According to r²SCAN+rVV10, the reaction In (adatom) + Si (top layer) → In (top layer) + Si (adatom) (incorporation of an adatom) on clean Si(001)-2×1, strained by −3.0% in its plane (2.22 nm² cell) (remark: includes a rearrangement of the surface) has a mean length of the bonds between the indium adatom and neighbouring substrate atoms of 2.71 angstrom.